{"compound": "a-SiO2 (4.1 OH/nm²)", "system": "reaction [C4H9O3P]H* + MoOCl4 → [C4H9O3P]MoOCl3* + HCl at a full inhibitor layer of butylphosphonic acid (bound by BuPO3H2 + OH* → PC4H10O3* + H2O; 3.4 per nm²), less one molecule per cell,, 1.45 nm² supercell, gas pressure 10 Pa", "method": "transition-state theory on rev-vdW-DF2//r2SCAN+rVV10", "remark": "not checked against measurements; from a constrained structure, not a true saddle; one patch of a glass that a learned potential made; the products lie above the transition state; the slab has a lower form; with estimated vibrations", "kB T² d ln k/dT for the reaction from the adsorbed state at 400 °C [eV]": 1.25, "log10 of the forward rate constant from the adsorbed state (s⁻¹) at 400 °C": 3.8, "decadic logarithm of the reaction probability per incident molecule at 400 °C": -6.7}